Computed values

O-site F dopant in low-density a-InGaZnO4 (5.53 g/cc), at the oxygen site bound to gallium at 1.81 and 1.90 Å and to indium at 2.14 Å before defect formation by DFT-HSE06 (remark: a learned potential made the glass; not checked against measurements; one site in one model) -> ΔE_rxn of O vacancy filling (½F2 reference, charge 0 → +1, E_F = E_C, negative when favored) -4.48 eV, ΔE_rxn of O vacancy filling (½F2 reference, charge +2 → +1, E_F = E_C, negative when favored) -4.18 eV